{"formula": "Nb3Al", "sg": "Pm-3n", "case": "Al vacancy", "xc": "LAK + defect scattering theory", "remark": "not checked against measurements; the lattice has imaginary phonons in one or more functionals; may not be converged with the cell's size; may depend on the cell's size", "residual resistivity in the dilute limit [μΩ cm per at.%]": 52.9}
{"formula": "ceria (CeO2)", "sg": "Fm-3m", "case": "Zn_Ce center", "xc": "r2SCAN", "local moment on the Zn atom (charge +4, in its PAW sphere) [μB]": 0.01, "local moment on the Zn atom (charge +3, in its PAW sphere) [μB]": 0.01, "local moment on the Zn atom (charge +1, in its PAW sphere) [μB]": 0.00}
{"formula": "CH3N(CH3)CHC(CH3)O adsorbed on Ni-terminated δ-Ni2Si(100) (axes b < a < c)", "xc": "rev-vdW-DF2", "shortest bond from adsorbate C to surface Ni [Å]": 2.03, "shortest bond from adsorbate O to surface Si [Å]": 1.74, "shortest bond from adsorbate N to surface Ni [Å]": 2.07, "longest C-C bond length within the adsorbate [Å]": 1.51, "C-O bond length within the adsorbate [Å]": 1.40, "longest C-N bond length within the adsorbate [Å]": 1.49}
{"formula": "hexagonal Ti5Si3", "sg": "P63/mcm", "case": "Si_i center, interstitial void site, not a split interstitial, lowest-energy configuration found", "xc": "PBEsol + dilute-defect thermodynamics", "remark": "not checked against measurements", "effective (Arrhenius) formation energy at 300 °C (stoichiometric crystal) [eV]": 1.45, "effective (Arrhenius) formation energy at 300 °C (0.2 at.% excess Si) [eV]": 0.00, "effective (Arrhenius) formation energy at 300 °C (0.2 at.% excess Ti) [eV]": 2.35}
{"formula": "diamond-cubic Ge", "sg": "Fd-3m", "case": "Cr on Ge's site, net spin 3 μB at charge -1 and 4 μB at charge -2", "xc": "DD-r2SCAN", "remark": "the carrier changes its orbital on the way; one charge would lose its carrier to a band; this level is far from its measurements; such barriers missed their lab check, and real ones can be far lower", "Marcus capture barrier (electron capture at charge -1) [eV]": 0.08, "Marcus capture barrier (hole capture at charge -2) [eV]": 1.37}
{"formula": "Si-doped polar orthorhombic (Pca2_1) Hf0.5Zr0.5O2 with Si on 3.12% of the cation sites and uncompensated vacancies on 1.56% of the O sites", "case": "0 GPa, Zr16Hf15SiO63 quasirandom supercell, single configuration", "xc": "r2SCAN", "remark": "not checked against measurements", "calculated band gap (counting any defect levels) [eV]": 2.26}
{"formula": "the gas-phase dissociative electron attachment e⁻ + Mo(OEt) → Mo + OEt⁻", "xc": "CCSD(T)//ωB97X-D3(BJ)", "remark": "not checked against measurements", "thermochemical threshold energy at 0 K [eV]": 1.41}
{"formula": "amorphous InGaZnO4 of low density (5.24 g/cm³)", "case": "In atom (bonded to 5 O at 2.06 to 2.36 Å), defect-free, quenched sample 3", "xc": "HSE06 on r2SCAN geometries", "remark": "such values missed their lab check, which had only other elements; a learned potential made the glass", "quadrupole coupling C_Q of ¹¹⁵In [MHz]": 224}
{"formula": "the gas-phase reaction Fe(Me-amd)3 → Fe(Me-amd)2 + Me-amd", "case": "Me-amd: N,N'-dimethylacetamidinato", "xc": "PBE0-D3(BJ)", "remark": "not checked against measurements; a ground state's spin is unsure", "bond dissociation enthalpy at 298 K [kJ/mol]": 176.7, "reaction entropy at 298 K and 1 bar [J/(mol K)]": 180}
{"formula": "the gas-phase dissociative electron attachment e⁻ + PbCl4 → PbCl3⁻ + Cl", "xc": "PBE0-D3(BJ)//ωB97X-D3(BJ)", "remark": "not checked against measurements", "thermochemical threshold energy at 0 K [eV]": -2.18}
{"formula": "a-In-Ga-O (cation ratio In:Ga = 3:1)", "case": "O atom (bonded to 3 In at 1.99 to 2.17 Å), pristine structure from quench run 4", "xc": "r2SCAN", "remark": "such values missed their lab check; a learned potential made the glass", "quadrupole coupling C_Q of ¹⁷O [MHz]": 5.51, "field-gradient asymmetry η": 0.19}
{"formula": "Mn-doped Ta(110) (one substitutional dopant, site 4.6 Å below the surface)", "xc": "BEEF-vdW on rescaled rev-vdW-DF2 geometries", "remark": "the same calculation in rev-vdW-DF2 missed its lab check on pure metals; a lower magnetic state may have been missed", "substitution energy (Mn taken from a free Mn atom, Ta returned to solid Ta) [eV]": -3.37}
{"formula": "B2H6/InP(110), clean surface", "case": "molecular adsorption, coverage 0.68 nm⁻²", "xc": "r2SCAN+rVV10", "deformation energy of the surface [eV]": 0.02, "deformation energy of the adsorbate [eV]": 0.02, "interaction energy of the deformed adsorbate and surface [eV]": -0.42, "nonlocal dispersion term of the adsorption energy [eV]": -0.19}
{"formula": "Si-O scission by OH⁻(aq) in Si(OH)3-OAl(OH)2(H2O) (Al silicate cluster)", "case": "microsolvated by 3 extra waters, 1 mol/L etchant, associative route", "xc": "ωB97M-V/C-PCM//B3LYP-D4", "remark": "this method missed its lab check; the change with temperature is unreliable; the metal has fewer neighbors than in many solids, so may react far more easily than its film; the metal may hold too few waters; forms with a further bridge, which can be much lower, were left out", "log10 of the Eyring rate per bond in s⁻¹ (80 °C, 1 mol/L of etchant)": -5.2}
{"formula": "two-atom system of uncharged P and Ba in free space", "case": "lowest-energy state found, ratio of the interatomic potential to the unscreened nuclear repulsion", "xc": "scalar-relativistic r2SCAN", "remark": "not checked against measurements", "screening function (2 Å apart)": 5.8e-05, "screening function (2.2 Å apart)": -0.000293, "screening function (2.4 Å apart)": -0.000465}
{"formula": "cubic Si", "sg": "Fd-3m", "case": "fully relaxed (111)[11-2] shear deformation", "xc": "r2SCAN", "stiffness of the softest long-wavelength acoustic wave (at 28% shear strain) [GPa]": 11.3}
{"formula": "Ru(0001) surface with a 1/4 ML p(2×2) oxygen adlayer in hcp hollow sites", "case": "surface Ru atom (bonded to O and 9 Ru, and to Cl of the adsorbate; 1.1 Å below the adsorbate-free surface's top heavy atom) beside intact adsorbed TiCl4, surface coverage 0.99 nm⁻²", "xc": "RPBE ΔSCF on r2SCAN+rVV10 geometries", "remark": "its lab check passed, but had no case like this; partly dissociated, with a bond stretched by over 18%; at best metastable, as a reacted form is lower; a bond of the surface opens", "core-level Ru 3d5/2 binding energy (from the Fermi level, calibrated to one measured line) [eV]": 280.04, "core-level Ru 3d5/2 binding-energy shift (relative to the substrate's own line) [eV]": 0.04}
{"formula": "AlF3* → AlF2* + F* on Mo(110)", "xc": "rev-vdW-DF2", "remark": "this method puts whole depositions too far uphill", "reaction energy (each species adsorbed separately) [eV]": 0.43}
{"formula": "Σ3 (112)[1-10] symmetric tilt grain boundary in CsCl-type NiAl with interstitial N", "case": "area per solute atom of 0.80 nm²", "xc": "PBEsol", "remark": "not checked against measurements", "Rice-Wang change in the work of separation per solute atom (negative if embrittling) (solute at its most stable site on either fracture surface) [eV]": -1.02}
{"formula": "reaction in water in which HO2⁻ oxidizes the Ge–Si bond of Ge(OSiH3)(SiH3)2-SiH3 (a molecular model of SiGe underneath its native oxide)", "case": "3 additional explicit water molecules, 1 M etchant, stepwise oxidation", "xc": "LC-ωPBE-D3(BJ)/SMD//B3LYP-D4", "remark": "this method missed its lab check", "Gibbs energy of the reactant complex relative to the separated reactants (25 °C) [kJ/mol]": 16.0, "Gibbs energy of the first intermediate relative to the separated reactants (adduct, 25 °C) [kJ/mol]": 8.9, "Gibbs energy of the second transition state relative to the separated reactants (Si-O forms and Ge-O breaks, 25 °C) [kJ/mol]": 25.4, "Gibbs energy of the second intermediate relative to the separated reactants (with the bond whole, 25 °C) [kJ/mol]": 21.2, "Gibbs energy of the third transition state relative to the separated reactants (Ge-O forms, Ge-Si breaks, O-O breaks and H transfer, 25 °C) [kJ/mol]": 52.9, "Gibbs energy of the product complex relative to the separated reactants (25 °C) [kJ/mol]": -429.6}
{"formula": "aqueous cleavage of the Si-O bond of SiF2-O in the ring SiF2O(SiH2O)4 (a cluster model of SiO2) by HF", "case": "3 additional explicit H₂O, etchant at 1 mol L⁻¹, alternative pathway (associative) rather than the lowest found", "xc": "PBE0-D3(BJ)/SMD//B3LYP-D4", "remark": "this method missed its lab check", "Gibbs energy barrier at 25 °C (largest rise from the reactants or any minimum reached first) [kJ/mol]": 52.4}
{"formula": "orthorhombic Pca2₁ HfO2 with Zr on 25% of cation sites, the dopants ordered in consecutive neighbouring cation planes perpendicular to the polar phase's b axis", "case": "stress-free Hf24Zr8O64 cell, monodomain, 1 = long axis, 3 = polarization direction with fluorite as the nonpolar reference", "xc": "r2SCAN+rVV10", "remark": "not checked against measurements", "elastic constant C11 [GPa]": 405, "elastic constant C22 [GPa]": 412, "elastic constant C33 [GPa]": 399, "elastic constant C23 [GPa]": 133, "elastic constant C13 [GPa]": 118, "elastic constant C12 [GPa]": 157}
{"formula": "an isolated pair of neutral Te and Xe atoms", "case": "lowest electronic state found, spin-unrestricted", "xc": "scalar-relativistic r2SCAN", "expectation value of S² (1.4 Å apart)": 0.00, "expectation value of S² (1.5 Å apart)": 0.00, "expectation value of S² (1.6 Å apart)": 0.00, "expectation value of S² (1.8 Å apart)": 0.00, "expectation value of S² (2 Å apart)": 0.00, "expectation value of S² (2.2 Å apart)": 0.00}
{"formula": "Gd-doped wurtzite GaN with Gd on 33.3% of cation sites", "case": "(0001) film, in-plane biaxial strain +1%, a single quasi-random Ga32Gd16N48 configuration", "xc": "r2SCAN", "remark": "not checked against measurements", "lattice constant a [Å]": 3.447, "lattice constant c [Å]": 5.316}
{"formula": "amorphous In-Zn oxide (In:Zn = 1:3)", "case": "In atom (bonded to 6 O; to 5 O without the defect; 2.47 Å from the defect) at interstitial H (charge -1; as a hydroxyl; nearest metals Zn at 2.4 Å, In at 2.5 Å, Zn at 2.6 Å, In at 2.6 Å and Zn at 2.8 Å)", "xc": "r2SCAN", "remark": "such values missed their lab check, which had only other elements; a learned potential made the glass; metals trap two of the electrons, and in HSE06 such forms are almost never as stable as charge +1; includes a lasting rearrangement of the glass", "quadrupole coupling C_Q of ¹¹⁵In [MHz]": 132, "field-gradient asymmetry η": 0.60}
{"formula": "interstitial H in a non-crystalline In-Ga-Zn mixed oxide (In:Ga:Zn = 1:3:2 by moles of metal)", "case": "168-atom cell, configuration 5", "xc": "r2SCAN", "remark": "a learned potential made the glass; not checked against measurements; the RPA puts such levels lower in energy", "transition level below conduction band (+1/-1, between each charge's most stable site, counting only the hydride at -1) [eV]": -0.93, "transition level below conduction band (+1/-1, between each charge's most stable site) [eV]": -0.85}
{"formula": "reaction W((CH3)3CN)2(N(CH3)2)2* + O* → W(CH3C(CH2)(CH3)N)((CH3)3CN)(N(CH3)2)2* + OH* on W(110)", "xc": "optB88-vdW//rev-vdW-DF2", "remark": "the same calculation in rev-vdW-DF2 missed its lab check", "activation barrier from the separately adsorbed reactants [eV]": 1.59}
{"formula": "pristine Co(0001)", "case": "band of the up-and-down vibration of H bonded to three Co (one mode per cell) at the reacting site after the step EtSH → SEt* + H* (EtSH dissociates at a bond to H), lateral cell size 0.8 nm²", "xc": "r2SCAN+rVV10", "remark": "not checked against measurements; the product may have lower forms", "infrared intensity (per cell, field normal to the surface) [km/mol]": 0.0}
{"formula": "MoH2Cp2 adsorbed on Si-terminated hexagonal MoSi2(10-11)", "xc": "optB88-vdW//rev-vdW-DF2", "remark": "the same calculation in rev-vdW-DF2 missed its lab check on binding energies", "harmonic free energy of adsorption at 10 Pa (200 °C) [eV]": -0.03, "harmonic free energy of adsorption at 10 Pa (300 °C) [eV]": 0.24, "harmonic free energy of adsorption at 10 Pa (400 °C) [eV]": 0.50}
{"formula": "crystalline germanium (Fd-3m) doped to 1.4×10²¹ cm⁻³ with substitutional nitrogen (3.12 atomic percent)", "case": "periodically repeated neutral impurity with -43m point symmetry, at the pure host's r2SCAN lattice constants", "xc": "r2SCAN", "remark": "not checked against measurements", "mean nearest-neighbor distance of N [Å]": 2.144, "displacement of N from the lattice site [Å]": 0.00, "mean nearest-neighbor distance of the replaced atom in the undoped host [Å]": 2.458}
{"formula": "the gas-phase dissociative ionization e⁻ + SnF2Br2 → SnF2Br + Br⁺ + 2 e⁻", "xc": "B2GP-PLYP-D3(BJ)//ωB97X-D3(BJ)", "remark": "not checked against measurements", "thermochemical threshold energy at 0 K [eV]": 14.67}
{"formula": "amorphous In-Ga-Zn-O (In:Ga:Zn = 3:1:1)", "case": "In atom (neighbours O at 2.11, 2.13, 2.15 and 2.21 Å; nearest metal Zn at 2.98 Å; 2.12 Å from the defect) at an O vacancy (charge +1; the missing O was bonded to 3 In; nearest metals In at 1.9 Å, In at 2.1 Å, In at 2.7 Å, Zn at 3.2 Å and In at 3.6 Å)", "xc": "HSE06 on r2SCAN geometries", "remark": "not checked against measurements; a learned potential made the glass; this method's Ga and In couplings were 30 to 70% too small in two measured radicals; the isotropic part lacks core polarization; this form is never the stable one in HSE06", "isotropic ¹¹⁵In hyperfine coupling [MHz]": 1641, "principal ¹¹⁵In hyperfine value (smallest in size) [MHz]": 1561, "principal ¹¹⁵In hyperfine value (middle in size) [MHz]": 1563, "principal ¹¹⁵In hyperfine value (largest in size) [MHz]": 1800}